Computed values

We ran HSE06 on the (0 1 0) face of Li₃SbNi₂O₆ (space group C2/m) (13.4 Å thick film) and found that its E_vac − E_VBM is 6.13 eV.
We ran r2SCAN on the (0 1 0) face of SnTiO₃ (space group P2₁/m) (5.6 Å thick film) and found that its γ_surf is 0.70 J/m².
We ran PBEsol on a (101) film of BaRu₂As₂ (film thickness ~8 Å, plane indexed on the ordered lattice) and found that its a-axis lattice constant is 4.151 Å, its lattice parameter b is 12.78 Å, its mean nearest-neighbour (NN) spacing is 2.587 Å and its thickness d from the bottommost to the topmost atom is 6.653 Å.
When the (0 1 0) face of Ba₂AgCu (space group P2₁/m) (9.3 Å thick film) is calculated with r²SCAN+rVV10, the γ_surf is 0.60 J/m².
We ran rVV10 on a Na-for-Ti substitution (Na_Ti) in 1T-TiS₂ (site fraction 1/9) and found that its substitution energy is 4.60 eV.
When the neutral Ti vacancy (V_Ti) (site 3 of 3) in TaTi₅O₁₂ (space group C2/m) (36-atom supercell) is calculated with WC, the electronic density of states near the Fermi level (within about 0.4 eV) is 0.332 states/eV per atom.
When the (0 0 1) face of RhNi₄Cu₄ (space group I4/mmm) (7.0 Å thick film) is calculated with PBEsol, the calculated E_g is 0.00 eV.
When the (0 1 0) face of BeZnSe₂ (space group Pmc2₁) (6.6 Å thick film) is calculated with r2SCAN, the E_vac − E_VBM is 6.00 eV.
We ran PBEsol on the (100) surface of ZrCo2As2 (space group P4/nmm) (7.9 Å film) and found that its total magnetic moment per atom is 0.07 μB/atom.
We ran PET-OMAD-S (machine-learned potential) on CaCu₂Al₂ (space group P4/nmm) and found that its G_H is 19.00 GPa, its Hill Young's modulus E_H is 52.42 GPa, its second-order elastic constant C11 is 110.9 GPa, its second-order elastic constant C12 is 36.60 GPa, its second-order elastic constant C13 is 64.47 GPa and its second-order elastic constant C33 is 101.7 GPa.
When a Hf-for-Nb substitution (Hf_Nb) in Ti₄NbAl₁₁ (space group P4mm) (site fraction 1/4) is calculated with r²SCAN+D3(BJ), the substitution energy is 0.25 eV.
When NdRh2Ge2 (space group I4/mmm) is calculated with MS1, the electronic density of states near the Fermi level (within about 0.2 eV) is 0.537 states/eV per atom, the spin polarization around the Fermi energy is 29.99 % and the maximum site-projected spin moment is 2.723 μ_B. In experiments on NdRh2Ge2 (I4/mmm), the ordered moment is 3.02 μB (for Nd).
When the (10-11) face of RuIr₄ (space group R-3m) (9.3 Å thick film) is calculated with PET-OMAD-S (machine-learned potential), the γ_surf is 3.14 J/m².
We ran r2SCAN on the (10-10) face of UOs₂ (space group P6₃/mmc) (14.0 Å thick film) and found that its electronic density of states near the Fermi level (within about 0.2 eV) is 1.692 states/eV per atom.
We ran HISS on the (0 0 1) face of Ca₂SiO₄ (space group C2/c) (5.9 Å thick film) and found that its electron affinity (EA) is 1.96 eV.
When a (101) film of RhAu₄ (roughly 10 Å in thickness, corresponding to a {531} face of the cubic parent) is calculated with PBEsol, the a-axis lattice constant is 4.922 Å, the lattice parameter b is 4.922 Å, the mean nearest-neighbour (NN) spacing is 2.757 Å and the thickness d from the bottommost to the topmost atom is 9.256 Å.
When the (1 0 0) face of W₃MoC₄ (space group Imm2) (4.3 Å thick film) is calculated with PBEsol, the WF is 4.54 eV.
When the (1 0 0) face of Nb₃Al₂ (space group P4/mbm) (7.0 Å thick film) is calculated with r2SCAN, the mean nearest-neighbour (NN) spacing is 2.626 Å, the z_max − z_min of the slab's atomic positions is 5.696 Å and the closest atom–atom distance is 2.560 Å.
We ran HSE06 on a neutral Ru antisite on the Hf site (Ru_Hf) (14-fold site) in Hf₆RuIn₂ (space group P-62m) (27-atom supercell) and found that its electronic density of states near the Fermi level (within about 0.4 eV) is 0.580 states/eV per atom.
We ran PET-OMAD-S (machine-learned potential) on PtAuAg₁₀ (space group Cm) and found that its K_0 is 129 GPa.
We ran r²SCAN+rVV10 on N substituting for O (site 1 of 2) in Na3Ca2TaO6 (space group Fddd) (1 in 12) and found that its substitution energy is 5.54 eV.
When the (1 0 0) face of Al₅P₃As₂ (space group C2) (8.8 Å thick film) is calculated with r2SCAN, the calculated E_g is 0.72 eV.
We ran r²SCAN+rVV10 on Ga₆AlN₇ (space group I-4m2) and found that its calculated widest gap in the density of states around E_F is 2.448 eV and its calculated energy of the lowest unoccupied state relative to the highest occupied state is 2.448 eV.
We ran HSE06 on RbKMg6Cd2P6 (space group Fmm2) and found that its heat of formation is -0.60 eV/atom.
We ran EAM (force field) on the (10-10) face of TiAl₂ (space group P6₃/mmc) (13.2 Å thick film) and found that its γ_surf is 1.05 J/m².
We ran HSE06 on the (11-20) face of Ni₂CuAl₄ (space group R3m) (6.9 Å thick film) (remark: doubtful: it includes the strain energy of another functional's geometry) and found that its γ_surf is 1.40 J/m².
When the (10-10) face of Sc₃PtGa₅ (space group P-62m) (17.2 Å thick film) is calculated with PBEsol, the WF is 3.80 eV.
We ran PET-OMAD-S (machine-learned potential) on the neutral Sb vacancy (V_Sb) (8-fold site) in La₃ZrSb₅ (space group P6₃/mcm) (36-site supercell, all Δμ = 0 relative to the elemental phases) and found that its E_form is 1.04 eV.
When a Pt-for-Pd substitution (Pt_Pd) (5-fold site) in La₂Pd₃ZnSn₄ (space group C222) (site fraction 1/9) is calculated with HSE06, the substitution energy is -0.27 eV.
When the (1 0 0) face of Ti₄FeNi (space group Cmmm) (8.4 Å thick film) is calculated with HSE06, the WF is 3.97 eV.
When the (0 1 0) face of In₂AlNP₂ (space group Imm2) (7.9 Å thick film) is calculated with HSE06, the calculated smallest direct gap is 0.852 eV.
We ran PBEsol on CaLaSe₂ (space group I4₁/amd) and found that its second-order elastic constant C33 is 156.8 GPa, its second-order elastic constant C44 is 21.88 GPa, its VRH Poisson's ratio is 0.266, its longitudinal sound velocity v_l (polycrystalline) is 4.607 km/s, its polycrystalline transverse sound velocity is 2.602 km/s and its θ_D from the mean sound velocity is 289.8 K.